Computed values

Task: estimate the LDA result for orthorhombic intermetallic MoCu (space group No. 51).
Answer: electronic DOS in a window of about ±0.2 eV centered on the Fermi energy 0.725 states/eV per atom and mean Fermi velocity ⟨v$_{F}$⟩ 3.839 10⁵ m/s